Computed values

According to r²SCAN with a full core hole, an O atom (neighbours In at 2.06 Å (which has 4 O), Zn at 2.16 Å (5 O), In at 2.21 Å (6 O), In at 2.24 Å (6 O)) in am-InGaZnO4 (melt-quench model no. 8, without defects, 1 eV smearing, energy calibration from the experimental ZnO peak position) (remark: such values missed their lab check; a learned potential made the glass) has an onset of the O K-edge absorption (where the cross-section reaches 0.25 Mb) of 531.32 eV, a centroid of the O K-edge absorption (over 528 to 548 eV) of 538.30 eV, a peak energy of the O K-edge absorption (1st of 2 peaks) of 533.3 eV and a peak energy of the O K-edge absorption (2nd of 2 peaks) of 537.9 eV.
At the r²SCAN with half a core hole level, an O atom (neighbours Zn at 1.93 Å (which has 4 O), Zn at 1.94 Å (4 O), Zn at 2.01 Å (4 O), Ga at 2.02 Å (5 O)) in amorphous 1:2:1 indium-gallium-zinc oxide (melt-quench model no. 4, without defects, 1 eV smearing, energy calibration from the experimental ZnO peak position) (remark: such values missed their lab check; a learned potential made the glass) shows an onset of the O K-edge absorption (where the cross-section reaches 0.25 Mb) of 532.59 eV, a centroid of the O K-edge absorption (over 528 to 548 eV) of 539.18 eV, a peak energy of the O K-edge absorption (1st of 3 peaks) of 535.0 eV, a peak energy of the O K-edge absorption (2nd of 3 peaks) of 537.2 eV and a peak energy of the O K-edge absorption (3rd of 3 peaks) of 542.6 eV.